Calculated properties

bare Ru(0001), (ethylcyclopentadienyl)(pyrrolyl)ruthenium adsorbed on a full inhibitor layer of aniline (bound by aniline → C6H6N* + ½ H2; 1.9 per nm²), 1.57 nm² cell by r²SCAN+rVV10 (remark: the inhibitors move aside, over an unknown barrier) => shortest Ru(molecule)–Ru(surface) distance 2.73 Å, minimum Ru(molecule)–N(inhibitor) distance 2.07 Å, vertical distance of the precursor's Ru above the undisturbed layer's highest heavy atom 0.2 Å, Q_Bader(adsorbate) -0.09 e